Simulation summary

crystal  space group  case  experiment  theory  result
BaCaTaNbO6  F-43m  +3% uniaxial strain along [001], other dimensions held  -  SOGGA  calculated band gap 0.0 eV
cubic CrTlCs2F6  Fm-3m, #225  -  -  MS-B86bl  calculated band gap 3.1 eV
rhombohedral CrMgF6  R-3, #148  -  -  PBEsol  net magnetic moment μ 0.2 μ_B/atom
tetragonal Pt2RhFe5  I4/mmm, #139  (001) plane strained biaxially by +2%, remaining dimensions unchanged  -  PBEsol  net magnetic moment μ 1.9 μ_B/atom
CsRbH2Cl4  I422  at 1.5 GPa  -  MACE-MPA-0 (machine-learned potential)  V/N 27 Å3/atom
guanajuatite (Bi2Se3)  -  +2.25% [010]/[001] shear strain  unstrained Bi2Se3 (R-3m): hole mass 0.12 m_e  r²SCAN  hole conductivity effective mass (directional harmonic mean) 0.564 m_e; strain-induced change in total energy 1.008 meV/atom; shear stress σs 0.482 GPa
antiperovskite SnBa3O  Pm-3m, #221  (110) plane strained biaxially by +3.6%, remaining dimensions unchanged  -  r²SCAN  mean NN distance 3.009 Å; shortest Sn nearest-neighbour distance 3.866 Å; distance from Sn to its farthest first-shell neighbor 4.005 Å
orthorhombic ZnPd3  Imm2, #44  -  -  MACE-MPA-0 (machine-learned potential)  formation energy -0.3 eV per atom